| Compound | Space group | Functional | Remark | Electron effective mass [m0] |
|---|---|---|---|---|
| B2 Cd1 O6 Si1 | No. 148 | DFT-HSE06 | - | 0.57 |
| Br3 Cl3 Na2 Te1 | No. 8 | DFT-r2SCAN | - | 1.15 |
| As2 Ca1 Cd1 Rb2 | No. 115 | MN15-L | - | 0.13 |
| Ga2Si2O7 | C2/m | r2SCAN+D3(BJ) | - | 0.40 |
| Sc2 Sr1 Te4 | No. 10 | GLLB-SC | - | 0.47 |
| Li2 Na1 O4 Ta1 | No. 12 | r2SCAN+D3(BJ)-ATM | - | 1.04 |
| Ga1 La1 Se2 | No. 6 | DFT-PBEsol | - | 0.46 |
| H6 K1 Li1 Rb1 Rh1 | No. 156 | r2SCAN+D3(BJ)-ATM+SOC | - | 0.95 |
| Ba3GeS5 | P-43m | r2SCAN+D3(BJ) | - | 0.66 |
| In2 N4 Sc1 Y1 | No. 166 | DFT-PBEsol | doubtful: two programs disagree under PBEsol | 0.20 |
| Cd1 Ge1 K2 Se4 | No. 82 | rev-vdW-DF2 | - | 0.26 |
| Al1 Li2 S2 Se2 Tl1 | No. 5 | DFT-r2SCAN | - | 0.24 |
| B1 In2 N2 P1 | No. 44 | MVS | - | 0.15 |
| ordered Mg0.75Zn0.25Se | No. 166 | DFT-r2SCAN | - | 0.28 |
| ordered SrAs0.25P2.75 | No. 1 | PBEsol+D3(BJ) | doubtful: it relaxed to a cell whose proportions differ from the given one's by over 8% | 0.43 |
| H1 La1 Se1 Te1 | No. 6 | rMGGAC | - | 1.22 |
| Au1 I1 Rb2 | No. 225 | DFT-r2SCAN | - | 0.50 |
| As1 Li2 P1 Sr2 | No. 187 | DFT (LDA) | - | 0.42 |
| barium gallate | No. 4 | DFT-r2SCAN | - | 0.38 |
| La1 Lu3 S8 | No. 1 | DFT-PBEsol | - | 0.41 |
| In1 Mo2 O8 Sc1 | No. 164 | DFT-PBEsol | doubtful | 1.33 |
| Ag1 Ge1 In1 S4 | No. 82 | PBEsol+D3 | - | 0.23 |
| magnesium selenate | No. 82 | DFT-r2SCAN | - | 0.65 |
| ZrGe2O6 | P-31m | r2SCAN+D3(BJ)-ATM | doubtful | 0.90 |